- hexagonal ZnAuRh2Ba4 (space group P-6m2), (11-20) surface plane, slab thickness = 4.5 Å: PBEsol near-Fermi-level density of states (DOS, window half-width ≈ 0.2 eV) 0.965 states/eV per atom
- Ba3Pd2Cu2 (space group C2/m): vdW-DF2 near-Fermi-level density of states (DOS, window half-width ≈ 0.2 eV) 0.389 states/eV per atom
- ScZrN2 (space group R-3m), (10-10) surface, 9.2 Å film: HSE06 near-Fermi-level density of states (DOS, window half-width ≈ 0.2 eV) 0.224 states/eV per atom
- ScV2 (space group I4/mmm): MS-PBEl near-Fermi-level density of states (DOS, window half-width ≈ 0.2 eV) 0.901 states/eV per atom, mean carrier speed at the Fermi energy 2.941 10⁵ m/s
- tetragonal AgHfGe2 (space group P4/nmm), (100) surface plane, slab thickness = 3.8 Å: PBEsol near-Fermi-level density of states (DOS, window half-width ≈ 0.2 eV) 0.474 states/eV per atom
- monoclinic Ni3Fe2Mn (space group C2/m), (100) surface plane, slab thickness = 3.7 Å: SOGGA near-Fermi-level density of states (DOS, window half-width ≈ 0.2 eV) 1.242 states/eV per atom, degree of spin polarisation around E_F -64.83 %, max. atomic spin moment m_s 3.139 μB
- Ba5CaMg4 (space group P4/mmm): r2SCAN+SOC near-Fermi-level density of states (DOS, window half-width ≈ 0.2 eV) 1.033 states/eV per atom
- monoclinic CuPdBr6 (space group C2/m), 2D sheet, 2 layers thick: LDA near-Fermi-level density of states (DOS, window half-width ≈ 0.2 eV) 0.717 states/eV per atom, max. atomic spin moment m_s 0.000 μB
- tetragonal PdYBC (space group P4/nmm), (100) surface plane, slab thickness = 9.3 Å: HSE06 near-Fermi-level density of states (DOS, window half-width ≈ 0.2 eV) 0.170 states/eV per atom
- Zr2Sb (space group I4/mmm), (100) surface, 4.1 Å film: r2SCAN near-Fermi-level density of states (DOS, window half-width ≈ 0.2 eV) 1.276 states/eV per atom
- tetragonal ZrLaAs (space group P4/nmm), (001) surface plane, slab thickness = 8.2 Å: r2SCAN near-Fermi-level density of states (DOS, window half-width ≈ 0.2 eV) 1.307 states/eV per atom
- CrIr5 (space group P-62m): PBEsol+SOC near-Fermi-level density of states (DOS, window half-width ≈ 0.2 eV) 0.853 states/eV per atom